Calculated properties

We ran ωB97X-D3(BJ) on the gas-phase ligand exchange MoCp2Cl2 + AlH3 → MoHCpCl2 + AlH2Cp and found that its entropy of the singlet transition state for step 1 of 2 relative to the separated reactants at 298 K and 1 bar is -165.2 J/(mol K) and its zero-point part of the activation enthalpy with respect to the separated reactants in step 1 of the 2-step singlet mechanism is 5.2 kJ/mol.
We ran ωB97X-D3(BJ) on the gas-phase ligand exchange Ir(EtCp)(cod) + AlH3 → IrH(cod) + AlH2(EtCp) (cod: 1,5-cyclooctadiene) and found that its entropy of the singlet transition state for step 1 of 2 relative to the separated reactants at 298 K and 1 bar is -164.5 J/(mol K) and its zero-point part of the activation enthalpy with respect to the separated reactants in step 1 of the 2-step singlet mechanism is 6.6 kJ/mol.